First-principles data

FeN2Sr (P-1, triclinic) was studied in Boltzmann equation in the hybrid HSE06, where its share of the lattice thermal conductivity that is tunnelling between modes at 300 K by the Boltzmann equation in HSE06 equals 11.32 % and its mean width of the phonons, as a share of their frequency, in HSE06 at 300 K equals 3.0 %.
Mg4HgS5 (R3m) was studied in Boltzmann equation in the hybrid HSE06, where its share of the lattice thermal conductivity that is tunnelling between modes at 300 K by the Boltzmann equation in HSE06 equals 2.16 %, its ratio of the best direction's lattice thermal conductivity to the worst's at 300 K by the Boltzmann equation in HSE06 equals 6.88, its lattice thermal conductivity in its worst direction at 300 K by the Boltzmann equation in HSE06 equals 1.58 W/(m K), its mean width of the phonons, as a share of their frequency, at 300 K by the Boltzmann equation in HSE06 equals 1.71 % and its mean lattice thermal conductivity in HSE06 at 300 K equals 7.77 W/(m K).
Within Boltzmann equation in the hybrid HSE06, CaPtO3 (Cmcm) is found to have a share of the lattice thermal conductivity that is tunnelling between modes at 300 K by the Boltzmann equation in HSE06 of 0.73 %, a ratio of the best direction's lattice thermal conductivity to the worst's at 300 K by the Boltzmann equation in HSE06 of 4.12, a lattice thermal conductivity in its worst direction at 300 K by the Boltzmann equation in HSE06 of 11.50 W/(m K), a mean width of the phonons, as a share of their frequency, in HSE06 at 300 K of 0.8 % and a mean lattice thermal conductivity at 300 K by the Boltzmann equation in HSE06 of 27.17 W/(m K).
Within Boltzmann equation in the hybrid HSE06, CdGa4SSb4 (R3m, rhombohedral) is found to have a share of the lattice thermal conductivity that is tunnelling between modes at 300 K by the Boltzmann equation in HSE06 of 0.78 %, a ratio of the best direction's lattice thermal conductivity to the worst's at 300 K by the Boltzmann equation in HSE06 of 1.46, a lattice thermal conductivity in its worst direction at 300 K by the Boltzmann equation in HSE06 of 8.94 W/(m K), a mean width of the phonons, as a share of their frequency, at 300 K by the Boltzmann equation in HSE06 of 0.84 % and a mean lattice thermal conductivity in HSE06 at 300 K of 11.7 W/(m K).
Within Boltzmann equation in the hybrid HSE06+D3, Bi8Te3 (R-3m, rhombohedral) is found to have a share of the lattice thermal conductivity that is tunnelling between modes at 300 K by the Boltzmann equation in HSE06 of 6.59 % and a mean width of the phonons, as a share of their frequency, at 300 K by the Boltzmann equation in HSE06 of 1.39 %.
Within Boltzmann equation in the hybrid HSE06, InMg2N4Sb (Pmn21, orthorhombic) is found to have a share of the lattice thermal conductivity that is tunnelling between modes at 300 K by the Boltzmann equation in HSE06 of 0.22 %, a ratio of the best direction's lattice thermal conductivity to the worst's at 300 K by the Boltzmann equation in HSE06 of 1.60, a lattice thermal conductivity in its worst direction at 300 K by the Boltzmann equation in HSE06 of 39.10 W/(m K), a mean width of the phonons, as a share of their frequency, in HSE06 at 300 K of 0.4 % and a mean lattice thermal conductivity at 300 K by the Boltzmann equation in HSE06 of 50.50 W/(m K).
pseudobrookite-type MgO5Ti2 was studied in Boltzmann equation in the hybrid HSE06, where its share of the lattice thermal conductivity that is tunnelling between modes at 300 K by the Boltzmann equation in HSE06 equals 7.63 %, its ratio of the best direction's lattice thermal conductivity to the worst's at 300 K by the Boltzmann equation in HSE06 equals 1.20, its lattice thermal conductivity in its worst direction at 300 K by the Boltzmann equation in HSE06 equals 9.15 W/(m K), its mean width of the phonons, as a share of their frequency, in HSE06 at 300 K equals 2.9 % and its mean lattice thermal conductivity in HSE06 at 300 K equals 9.93 W/(m K).
Within Boltzmann equation in the hybrid HSE06, monazite-type LaAsO4 (P21/c) is found to have a share of the lattice thermal conductivity that is tunnelling between modes at 300 K by the Boltzmann equation in HSE06 of 15.36 %, a ratio of the best direction's lattice thermal conductivity to the worst's at 300 K by the Boltzmann equation in HSE06 of 1.24, a lattice thermal conductivity in its worst direction at 300 K by the Boltzmann equation in HSE06 of 2.24 W/(m K), a mean width of the phonons, as a share of their frequency, at 300 K by the Boltzmann equation in HSE06 of 2.38 % and a mean lattice thermal conductivity in HSE06 at 300 K of 2.45 W/(m K).
clinopyroxene GeMgO3 (C2/c, monoclinic) was studied in Boltzmann equation in the hybrid HSE06, where its share of the lattice thermal conductivity that is tunnelling between modes at 300 K by the Boltzmann equation in HSE06 equals 4.85 %, its ratio of the best direction's lattice thermal conductivity to the worst's at 300 K by the Boltzmann equation in HSE06 equals 1.94, its lattice thermal conductivity in its worst direction at 300 K by the Boltzmann equation in HSE06 equals 8.00 W/(m K), its mean width of the phonons, as a share of their frequency, at 300 K by the Boltzmann equation in HSE06 equals 1.26 % and its mean lattice thermal conductivity in HSE06 at 300 K equals 10.53 W/(m K).
rock-salt NiO was studied in Boltzmann equation in the hybrid HSE06, where its share of the lattice thermal conductivity that is tunnelling between modes at 300 K by the Boltzmann equation in HSE06 equals 0.00 % and its mean width of the phonons, as a share of their frequency, at 300 K by the Boltzmann equation in HSE06 equals 1.50 %.
AlInNa2Te4 (I-4, tetragonal) was studied in Boltzmann equation in the hybrid HSE06, where its share of the lattice thermal conductivity that is tunnelling between modes at 300 K by the Boltzmann equation in HSE06 equals 9.00 %, its ratio of the best direction's lattice thermal conductivity to the worst's at 300 K by the Boltzmann equation in HSE06 equals 1.05, its lattice thermal conductivity in its worst direction at 300 K by the Boltzmann equation in HSE06 equals 0.92 W/(m K), its mean width of the phonons, as a share of their frequency, at 300 K by the Boltzmann equation in HSE06 equals 3.90 % and its mean lattice thermal conductivity in HSE06 at 300 K equals 0.952 W/(m K).
Ca2Mn3O8 (C2/m, monoclinic) was studied in Boltzmann equation in the hybrid HSE06, where its share of the lattice thermal conductivity that is tunnelling between modes at 300 K by the Boltzmann equation in HSE06 equals 1.81 % and its mean width of the phonons, as a share of their frequency, at 300 K by the Boltzmann equation in HSE06 equals 0.83 %.
Within Boltzmann equation in the hybrid HSE06, Cu2FeNa3O6 (C2/m, monoclinic) is found to have a share of the lattice thermal conductivity that is tunnelling between modes at 300 K by the Boltzmann equation in HSE06 of 4.34 % and a mean width of the phonons, as a share of their frequency, in HSE06 at 300 K of 1.5 %.
Within Boltzmann equation in the hybrid HSE06, Ga2Te3 (Cc, monoclinic) is found to have a share of the lattice thermal conductivity that is tunnelling between modes at 300 K by the Boltzmann equation in HSE06 of 1.97 %, a ratio of the best direction's lattice thermal conductivity to the worst's at 300 K by the Boltzmann equation in HSE06 of 1.45, a lattice thermal conductivity in its worst direction at 300 K by the Boltzmann equation in HSE06 of 2.45 W/(m K), a mean width of the phonons, as a share of their frequency, in HSE06 at 300 K of 1.2 % and a mean lattice thermal conductivity in HSE06 at 300 K of 2.97 W/(m K). Measurements on Ga2Te3 (F-43m) find a thermal conductivity of 0.5 W/(m K) (lowest value, nearly temperature independent).
monoclinic double perovskite Lu2MnNiO6 was studied in Boltzmann equation in the hybrid HSE06, where its share of the lattice thermal conductivity that is tunnelling between modes at 300 K by the Boltzmann equation in HSE06 equals 6.15 % and its mean width of the phonons, as a share of their frequency, at 300 K by the Boltzmann equation in HSE06 equals 1.85 %.
Within Boltzmann equation in the hybrid HSE06, CaV4O10 (Pmm2) is found to have a share of the lattice thermal conductivity that is tunnelling between modes at 300 K by the Boltzmann equation in HSE06 of 9.70 % and a mean width of the phonons, as a share of their frequency, in HSE06 at 300 K of 2.5 %.
Within Boltzmann equation in the hybrid HSE06, N3TaZn2 (Cmc21, orthorhombic) is found to have a share of the lattice thermal conductivity that is tunnelling between modes at 300 K by the Boltzmann equation in HSE06 of 0.87 %, a ratio of the best direction's lattice thermal conductivity to the worst's at 300 K by the Boltzmann equation in HSE06 of 1.17, a lattice thermal conductivity in its worst direction at 300 K by the Boltzmann equation in HSE06 of 20.49 W/(m K), a mean width of the phonons, as a share of their frequency, in HSE06 at 300 K of 1.0 % and a mean lattice thermal conductivity at 300 K by the Boltzmann equation in HSE06 of 21.90 W/(m K).
Within Boltzmann equation in the hybrid HSE06, AsCa4OSb (I4mm, tetragonal) is found to have a share of the lattice thermal conductivity that is tunnelling between modes at 300 K by the Boltzmann equation in HSE06 of 4.54 %, a ratio of the best direction's lattice thermal conductivity to the worst's at 300 K by the Boltzmann equation in HSE06 of 1.52, a lattice thermal conductivity in its worst direction at 300 K by the Boltzmann equation in HSE06 of 2.59 W/(m K), a mean width of the phonons, as a share of their frequency, in HSE06 at 300 K of 2.0 % and a mean lattice thermal conductivity at 300 K by the Boltzmann equation in HSE06 of 3.50 W/(m K).
MoO3Y (Pnma, orthorhombic) was studied in Boltzmann equation in the hybrid HSE06, where its share of the lattice thermal conductivity that is tunnelling between modes at 300 K by the Boltzmann equation in HSE06 equals 22.51 % and its mean width of the phonons, as a share of their frequency, in HSE06 at 300 K equals 4.4 %.
Within Boltzmann equation in the hybrid HSE06, columbite CaNb2O6 is found to have a share of the lattice thermal conductivity that is tunnelling between modes at 300 K by the Boltzmann equation in HSE06 of 15.29 %, a ratio of the best direction's lattice thermal conductivity to the worst's at 300 K by the Boltzmann equation in HSE06 of 1.95, a lattice thermal conductivity in its worst direction at 300 K by the Boltzmann equation in HSE06 of 2.86 W/(m K), a mean width of the phonons, as a share of their frequency, at 300 K by the Boltzmann equation in HSE06 of 2.13 %, a mean lattice thermal conductivity at 300 K by the Boltzmann equation in HSE06 of 3.79 W/(m K) and a mean lattice thermal conductivity in HSE06 at 300 K in grains of 20 nm of 2.2 W/(m K).
cubic spinel In2O4Zn was studied in Boltzmann equation in the hybrid HSE06, where its share of the lattice thermal conductivity that is tunnelling between modes at 300 K by the Boltzmann equation in HSE06 equals 2.57 %, its ratio of the best direction's lattice thermal conductivity to the worst's at 300 K by the Boltzmann equation in HSE06 equals 1.00, its lattice thermal conductivity in its worst direction at 300 K by the Boltzmann equation in HSE06 equals 17.09 W/(m K), its mean width of the phonons, as a share of their frequency, at 300 K by the Boltzmann equation in HSE06 equals 1.61 % and its mean lattice thermal conductivity in HSE06 at 300 K equals 17.1 W/(m K).
InMg2N (P63/mmc, hexagonal) was studied in Boltzmann equation in the hybrid HSE06, where its share of the lattice thermal conductivity that is tunnelling between modes at 300 K by the Boltzmann equation in HSE06 equals 1.02 % and its mean width of the phonons, as a share of their frequency, in HSE06 at 300 K equals 3.6 %.
La2O7Zr2 (Fd-3m, cubic) was studied in Boltzmann equation in the hybrid HSE06, where its share of the lattice thermal conductivity that is tunnelling between modes at 300 K by the Boltzmann equation in HSE06 equals 28.18 %, its ratio of the best direction's lattice thermal conductivity to the worst's at 300 K by the Boltzmann equation in HSE06 equals 1.00, its lattice thermal conductivity in its worst direction at 300 K by the Boltzmann equation in HSE06 equals 2.10 W/(m K), its mean width of the phonons, as a share of their frequency, at 300 K by the Boltzmann equation in HSE06 equals 5.74 % and its mean lattice thermal conductivity in HSE06 at 300 K equals 2.1 W/(m K). Measurements on it find a thermal conductivity of 1.5 W/(m K).
Within Boltzmann equation in the hybrid HSE06, CaCoLaNbO6 (Pc, monoclinic) is found to have a share of the lattice thermal conductivity that is tunnelling between modes at 300 K by the Boltzmann equation in HSE06 of 19.69 % and a mean width of the phonons, as a share of their frequency, at 300 K by the Boltzmann equation in HSE06 of 3.24 %.
CsTe3YZn (Cmcm, orthorhombic) was studied in Boltzmann equation in the hybrid HSE06, where its share of the lattice thermal conductivity that is tunnelling between modes at 300 K by the Boltzmann equation in HSE06 equals 10.00 %, its ratio of the lattice thermal conductivity in HSE06 at 300 K in the best direction to that in the worst equals 4.2, its lattice thermal conductivity in HSE06 at 300 K in the worst direction equals 0.32 W/(m K), its mean width of the phonons, as a share of their frequency, in HSE06 at 300 K equals 3.1 % and its mean lattice thermal conductivity at 300 K by the Boltzmann equation in HSE06 equals 0.84 W/(m K).
Within Boltzmann equation in the hybrid HSE06, C4CaNi3O12 (R32, rhombohedral) is found to have a share of the lattice thermal conductivity that is tunnelling between modes at 300 K by the Boltzmann equation in HSE06 of 15.74 % and a mean width of the phonons, as a share of their frequency, at 300 K by the Boltzmann equation in HSE06 of 2.60 %.
Within Boltzmann equation in the hybrid HSE06, ordered Mg0.25Zn0.75S (P-43m, cubic) is found to have a share of the lattice thermal conductivity that is tunnelling between modes at 300 K by the Boltzmann equation in HSE06 of 1.26 %, a ratio of the best direction's lattice thermal conductivity to the worst's at 300 K by the Boltzmann equation in HSE06 of 1.00, a lattice thermal conductivity in HSE06 at 300 K in the worst direction of 18.6 W/(m K), a mean width of the phonons, as a share of their frequency, at 300 K by the Boltzmann equation in HSE06 of 1.27 % and a mean lattice thermal conductivity at 300 K by the Boltzmann equation in HSE06 of 18.59 W/(m K).
Within Boltzmann equation in the hybrid HSE06, BiINiO6 (P-31c, trigonal) is found to have a share of the lattice thermal conductivity that is tunnelling between modes at 300 K by the Boltzmann equation in HSE06 of 8.40 % and a mean width of the phonons, as a share of their frequency, at 300 K by the Boltzmann equation in HSE06 of 1.67 %.
Within Boltzmann equation in the hybrid HSE06, Cd2MnTe3 (P3m1, trigonal) is found to have a share of the lattice thermal conductivity that is tunnelling between modes at 300 K by the Boltzmann equation in HSE06 of 1.19 % and a mean width of the phonons, as a share of their frequency, in HSE06 at 300 K of 1.8 %.
CaO6PbTi2 (Amm2, orthorhombic) was studied in Boltzmann equation in the hybrid HSE06, where its share of the lattice thermal conductivity that is tunnelling between modes at 300 K by the Boltzmann equation in HSE06 equals 13.78 %, its ratio of the best direction's lattice thermal conductivity to the worst's at 300 K by the Boltzmann equation in HSE06 equals 1.84, its lattice thermal conductivity in its worst direction at 300 K by the Boltzmann equation in HSE06 equals 2.68 W/(m K), its mean width of the phonons, as a share of their frequency, at 300 K by the Boltzmann equation in HSE06 equals 3.12 % and its mean lattice thermal conductivity in HSE06 at 300 K equals 3.94 W/(m K).
Al2GeMgN4 (I-42m, tetragonal) was studied in Boltzmann equation in the hybrid HSE06, where its share of the lattice thermal conductivity that is tunnelling between modes at 300 K by the Boltzmann equation in HSE06 equals 0.24 %, its ratio of the best direction's lattice thermal conductivity to the worst's at 300 K by the Boltzmann equation in HSE06 equals 1.04, its lattice thermal conductivity in its worst direction at 300 K by the Boltzmann equation in HSE06 equals 90.48 W/(m K), its mean width of the phonons, as a share of their frequency, in HSE06 at 300 K equals 0.3 % and its mean lattice thermal conductivity at 300 K by the Boltzmann equation in HSE06 equals 92.92 W/(m K).
Ge2Te3 (P-31m, trigonal) was studied in Boltzmann equation in the hybrid HSE06+D3 (remark: relaxed again to a c axis 9% shorter than its try's), where its share of the lattice thermal conductivity that is tunnelling between modes at 300 K by the Boltzmann equation in HSE06 equals 7.00 % and its mean width of the phonons, as a share of their frequency, at 300 K by the Boltzmann equation in HSE06 equals 2.30 %.